formula  system  functional  remark  transition level above valence band of 4H-SiC (+1/0) [eV]
C dangling bond (backed by three Si, a C adatom on the hollow site) near the interface of SiO2 on the polar faces of 4H-SiC (model 3)  0.4 Å into the amorphous SiO2 from interface 1, the Si face (0001) of 4H-SiC against SiO2  r2SCAN  one site in one model; one charge is only metastable; the same calculation in HSE06 missed its lab check  -0.21